Simulation summary

DFT-r2SCAN predicts that AgAsS2 (space group R-3) has an elastic stiffness constant C11 of 68.8 GPa, an elastic stiffness constant C12 of 30.4 GPa, an elastic stiffness constant C13 of 26.5 GPa, an elastic stiffness constant C33 of 27.9 GPa, an elastic stiffness constant C44 of 14.2 GPa and an elastic stiffness constant C14 of 1.7 GPa.

DFT-r2SCAN gives Mg2InSbO6 (space group R3) an elastic stiffness constant C11 of 296 GPa, an elastic stiffness constant C12 of 121 GPa, an elastic stiffness constant C13 of 99.9 GPa, an elastic stiffness constant C33 of 271 GPa, an elastic stiffness constant C44 of 86.2 GPa and an elastic stiffness constant C14 of 7.0 GPa.